compound & space group & system & theory & remark & result \\
\hline
C₁₀H₆Cl₂N₂S₂ & P1̄ & - & r2SCAN+D3(BJ) & - & theoretical VBM–CBM gap 2.6 eV \\
B₅SbAs₄ & R3m & - & SevenNet-l3i5 (machine-learned potential) & - & lowest zone-center optical phonon frequency (negative if imaginary) 65.43 cm⁻¹ \\
GdAgIn & P6̄2m & - & DFT-PBEsol & - & heat of formation -0.5 eV per atom \\
SrAgAl₃Ga₃ & P4mm & (100) in-plane biaxial strain of -1.5% & DFT-r2SCAN & - & unit-cell edge length c 7.910 angstrom; volumetric mass density 5.051 g cm⁻³; nearest-neighbor distance averaged over all atoms 2.667 angstrom; minimum first-shell distance around Ag 2.585 angstrom; first-shell Ag bond distance (max.) 2.669 angstrom; out-of-plane strain normal to (100) 1.192 % \\
SnGe₃Se₃Te & Pm & shear strain of +1.12% between the [010] and [100] directions & HSE06@PBE & - & theoretical smallest valence-to-conduction band gap at the same k-point 1.033 eV \\
PuGa2 & P6/mmm & - & DFT (LDA) & - & electronic density of states near the Fermi level (within about 0.2 eV) 2.377 states/eV per atom; mean carrier speed at the Fermi energy 1.283 10⁵ m/s; spin polarization near EF 72.49 %; largest on-site spin moment 5.097 μB \\
Sc₅Pt₄Sn & P4/mmm & uniaxial [100] strain of +1.6% & DFT-PBEsol & doubtful: the k-mesh, or the interpolation on it, may be too coarse & strain energy per atom 0.057 meV/atom; uniaxial stress σ (positive in tension) 0.244 GPa \\
indium(I) selenide & P3̄m1 & - & MACE-MPA-0 (machine-learned potential) & - & cell volume per atom 29 Å³ per atom \\
LaGa₂ & P6/mmm & (112̄0) in-plane biaxial strain of -3.6% & DFT-r2SCAN & - & lowest zone-center optical phonon frequency (negative if imaginary) 80.93 cm⁻¹ \\
SeTe & C2/m & (001) in-plane biaxial strain of +2% & optPBE-vdW & - & electronic density of states near the Fermi level (within about 0.2 eV) 0.371 states/eV per atom; mean carrier speed at the Fermi energy 6.994 10⁵ m/s; strain energy per atom 3.766 meV/atom; direction-averaged in-plane stress σip (positive for tension) 0.886 GPa \\
LaNd2SnO & P4/mmm & - & SevenNet-0 (machine-learned potential) & without LO-TO splitting & highest optical phonon frequency at Γ 184 cm⁻¹ \\
Sc₆CoNi & Pmmm & uniaxial [010] strain of -2.4% & DFT-PBEsol & - & first-shell Sc bond distance (max.) 3.321 angstrom; mean strain normal to the load axis 0.930 % \\
Ga₃AlBSb₅ & R3m & - & PET-OMAD-S (machine-learned potential) & without LO-TO splitting & highest optical phonon frequency at Γ 538 cm⁻¹ \\
Ti₈Ni & I4/mmm & 12 GPa & DFT-r2SCAN & - & a 9.520 angstrom; unit-cell edge length c 2.950 angstrom; volumetric mass density 5.485 g cm⁻³; nearest-neighbor distance averaged over all atoms 2.644 angstrom; Ni-site bond length averaged over the 14 nearest neighbours 2.819 angstrom \\
SrPtCl₆ & R3̄m & - & r2SCAN+D3(BJ) & - & cell volume per atom 26 Å³ per atom \\
BaAgF₆ & R3̄m & - & PET-MAD-S 1.6 (machine-learned potential) & - & stiffness matrix element C11 82.36 GPa; stiffness matrix element C12 43.32 GPa; stiffness matrix element C13 31.07 GPa; stiffness matrix element C33 124.8 GPa; stiffness matrix element C44 5.52 GPa \\